Simulation summary

Q: What does optB88-vdW give for CuSn₂ZnO₄ in P4mm, tetragonal?
A: The calculated bandgap is 0.0 eV.

Q: What does GGA-PBE give for tin dioxide in C2/m, monoclinic?
A: The calculated bandgap is 0.8 eV.
Experiment gives SnO2 (P42/mnm) a band gap of 3.7 eV (n-type).